Computed values

crystal  space group  case  theory  remark  result
AlGeO3  P-31m  gap: HSE06, wavelength: 171, thickness: 500  r²SCAN with independent particles and HSE06's gap, where absorption reaches 1 per μm  -  photon energy at which the absorption coefficient reaches 1 μm⁻¹ 5.07 eV
Zr3O3N2  Cmcm  -  r²SCAN+rVV10 with independent particles and HSE06's gap, where absorption reaches 1 per μm  by direct transitions alone, 0.14 eV above the indirect gap  photon energy at which the absorption coefficient reaches 1 μm⁻¹ 4.23 eV
SrCu2O2  I41/amd  -  r²SCAN+rVV10 with independent particles and HSE06's gap, where absorption reaches 1 per μm  -  photon energy at which the absorption coefficient reaches 1 μm⁻¹ 3.13 eV
HgZn2S3  Cc  -  an independent-particle absorption spectrum (r²SCAN, shifted to HSE06's gap)  -  photon energy at which the absorption coefficient reaches 1 μm⁻¹ 2.19 eV; IPA birefringence Δn(0) in the static limit 0.036; variation of the optical absorption onset with polarisation 0.03 eV; index of refraction n(λ → ∞) at the independent-particle level 2.45; electronic contribution to the relative permittivity at the independent-particle level 6.00; photovoltaic efficiency limit for an absorber thickness of 50 nm 7.4 %
Sc2Ge2O7  Fd-3m  gap: own, wavelength: 193, thickness: 500  r²SCAN with independent particles and r²SCAN0's gap, where absorption reaches 1 per μm  by direct transitions alone, 0.12 eV above the indirect gap  photon energy at which the absorption coefficient reaches 1 μm⁻¹ 6.90 eV
CuV4O11  Cm  -  r²SCAN+U with independent particles and r²SCAN+U's gap, where absorption reaches 1 per μm  by direct transitions alone, 0.31 eV above the indirect gap  photon energy at which the absorption coefficient reaches 1 μm⁻¹ 1.83 eV
Mg3CdSe4  P-43m  -  an independent-particle absorption spectrum (r²SCAN+rVV10, shifted to HSE06's gap)  -  photon energy at which the absorption coefficient reaches 1 μm⁻¹ 3.05 eV; IPA birefringence Δn(0) in the static limit 0.000; variation of the optical absorption onset with polarisation 0.00 eV; index of refraction n(λ → ∞) at the independent-particle level 2.17; electronic contribution to the relative permittivity at the independent-particle level 4.73; calculated optical absorption edge minus bandgap 0.02 eV
Ag2CdSiTe3S  P1  -  r²SCAN with independent particles and HSE06's gap, where absorption reaches 1 per μm  -  photon energy at which the absorption coefficient reaches 1 μm⁻¹ 1.96 eV
La3Lu2Ga3O12 garnet  -  -  an independent-particle absorption spectrum (r²SCAN, shifted to HSE06's gap)  -  photon energy at which the absorption coefficient reaches 1 μm⁻¹ 4.79 eV; IPA birefringence Δn(0) in the static limit 0.000; variation of the optical absorption onset with polarisation 0.00 eV; index of refraction n(λ → ∞) at the independent-particle level 1.91; electronic contribution to the relative permittivity at the independent-particle level 3.67; α at λ = 589 nm 0.00 per μm
Ba2Cu3O5  Cmmm  -  r²SCAN+U with independent particles and r²SCAN+U's gap, where absorption reaches 1 per μm  by direct transitions alone, 0.35 eV above the indirect gap  photon energy at which the absorption coefficient reaches 1 μm⁻¹ 1.44 eV
Sb2OS2  P-1  -  r²SCAN with independent particles and HSE06's gap, where absorption reaches 1 per μm  -  photon energy at which the absorption coefficient reaches 1 μm⁻¹ 1.81 eV
GdAl22O34  P-1  -  r²SCAN with independent particles and HSE06's gap, where absorption reaches 1 per μm  by direct transitions alone, 0.13 eV above the indirect gap  photon energy at which the absorption coefficient reaches 1 μm⁻¹ 1.62 eV
CdSiP2 chalcopyrite  -  -  r²SCAN+rVV10 with independent particles and HSE06's gap, where absorption reaches 1 per μm  0.73 eV above the gap  photon energy at which the absorption coefficient reaches 1 μm⁻¹ 2.70 eV
InAlN2  Pmc2_1  -  r²SCAN+rVV10 with independent particles and HSE06's gap, where absorption reaches 1 per μm  -  photon energy at which the absorption coefficient reaches 1 μm⁻¹ 2.61 eV
alpha-Sr3(PO4)2  R-3m  gap: HSE06, wavelength: 589, thickness: 500  r²SCAN with independent particles and HSE06's gap, where absorption reaches 1 per μm  by direct transitions alone, 0.41 eV above the indirect gap  photon energy at which the absorption coefficient reaches 1 μm⁻¹ 7.85 eV
SrV2O5  Pmmn  -  r²SCAN+U with independent particles and r²SCAN+U's gap, where absorption reaches 1 per μm  by direct transitions alone, 0.09 eV above the indirect gap  photon energy at which the absorption coefficient reaches 1 μm⁻¹ 1.77 eV
InTeS  P2_1/c  -  r²SCAN+rVV10 with independent particles and HSE06's gap, where absorption reaches 1 per μm  by direct transitions alone, 0.61 eV above the indirect gap  photon energy at which the absorption coefficient reaches 1 μm⁻¹ 1.09 eV
Pb2Ti3O8  C2/m  -  r²SCAN with independent particles and HSE06's gap, where absorption reaches 1 per μm  by direct transitions alone, 0.75 eV above the indirect gap  photon energy at which the absorption coefficient reaches 1 μm⁻¹ 3.90 eV
K2MgGeTe4  I-42m  -  r²SCAN+rVV10 with independent particles and G0W0's gap, where absorption reaches 1 per μm  by direct transitions alone, 0.79 eV above the indirect gap  photon energy at which the absorption coefficient reaches 1 μm⁻¹ 2.66 eV
YAgTe2  P-42_1m  -  r²SCAN+rVV10 with independent particles and HSE06's gap, where absorption reaches 1 per μm  0.50 eV above the gap  photon energy at which the absorption coefficient reaches 1 μm⁻¹ 1.95 eV
Cd3ZnSe4  P-43m  gap: HSE06, wavelength: 193, thickness: 500  r²SCAN+rVV10 with independent particles and HSE06's gap, where absorption reaches 1 per μm  -  photon energy at which the absorption coefficient reaches 1 μm⁻¹ 1.72 eV
trirutile MgTa2O6  -  -  r²SCAN with independent particles and HSE06's gap, where absorption reaches 1 per μm  0.58 eV above the gap  photon energy at which the absorption coefficient reaches 1 μm⁻¹ 5.02 eV
CsFeSiO4  Pna2_1  gap: HSE06, wavelength: 589, thickness: 500  r²SCAN with independent particles and HSE06's gap, where absorption reaches 1 per μm  by direct transitions alone, 0.04 eV above the indirect gap  photon energy at which the absorption coefficient reaches 1 μm⁻¹ 4.68 eV
Zn2Sn2SbP3  C2  -  r²SCAN with independent particles and G0W0's gap, where absorption reaches 1 per μm  -  photon energy at which the absorption coefficient reaches 1 μm⁻¹ 1.16 eV
As4Se3S3  Pmc2_1  -  r²SCAN with independent particles and HSE06's gap, where absorption reaches 1 per μm  by direct transitions alone, 0.09 eV above the indirect gap  photon energy at which the absorption coefficient reaches 1 μm⁻¹ 1.34 eV
Au2(SeO3)2(SeO4)  Cmc21  -  r²SCAN with independent particles and HSE06's gap, where absorption reaches 1 per μm  by direct transitions alone, 0.59 eV above the indirect gap  photon energy at which the absorption coefficient reaches 1 μm⁻¹ 3.32 eV
NbRuSb half-Heusler  -  -  r²SCAN with independent particles and HSE06's gap, where absorption reaches 1 per μm  by direct transitions alone, 1.32 eV above the indirect gap  photon energy at which the absorption coefficient reaches 1 μm⁻¹ 2.32 eV
monoclinic Gd2MoO6  -  -  r²SCAN+U with independent particles and r²SCAN+U's gap, where absorption reaches 1 per μm  0.48 eV above the gap  photon energy at which the absorption coefficient reaches 1 μm⁻¹ 2.97 eV
pyrophanite (MnTiO3)  R-3  gap: HSE06, wavelength: 589, thickness: 500  r²SCAN+U with independent particles and HSE06's gap, where absorption reaches 1 per μm  by direct transitions alone, 0.06 eV above the indirect gap  photon energy at which the absorption coefficient reaches 1 μm⁻¹ 3.64 eV
GaAl4Sb5  Imm2  -  r²SCAN with independent particles and HSE06's gap, where absorption reaches 1 per μm  by direct transitions alone, 0.28 eV above the indirect gap  photon energy at which the absorption coefficient reaches 1 μm⁻¹ 1.85 eV
Ba2Mg3H10  C2/m  -  r²SCAN with independent particles and HSE06's gap, where absorption reaches 1 per μm  by direct transitions alone, 0.47 eV above the indirect gap  photon energy at which the absorption coefficient reaches 1 μm⁻¹ 4.49 eV
cubic Sc2O3  Ia-3  gap: HSE06, wavelength: 589, thickness: 500  r²SCAN with independent particles and HSE06's gap, where absorption reaches 1 per μm  0.56 eV above the gap  photon energy at which the absorption coefficient reaches 1 μm⁻¹ 6.26 eV